DFT results

With r2SCAN+D3(BJ), we obtain for trigonal MoF6 (No. 162) (same cell size and shape as ReF6) a mean distance to the nearest neighbour of 1.836 Å and a mean distance from the Mo site to its 6 nearest neighbours of 1.836 Å. Calculations on cubic Tl2RhF6 (No. 225) (-3% strain along the [110] axis, no transverse cell relaxation) with r²SCAN yield a mean distance to the nearest neighbour of 2.138 Å, a shortest distance from Rh to its first shell of neighbours of 1.904 Å and a longest distance from Rh to its first shell of neighbours of 1.951 Å. With GGA-PBEsol, we obtain for UHg2 (P6/mmm) (+3.6% biaxial strain in the (0001) plane, other dimensions held) a mean distance to the nearest neighbour of 2.957 Å, a shortest distance from U to its first shell of neighbours of 2.957 Å and a longest distance from U to its first shell of neighbours of 3.369 Å. Calculations on triclinic C4N5Se3 (No. 2) (same cell size and shape as C4N5S3) with r2SCAN+D3(BJ) yield a mean distance to the nearest neighbour of 1.474 Å and a mean distance from the Se site to its 2 nearest neighbours of 1.813 Å.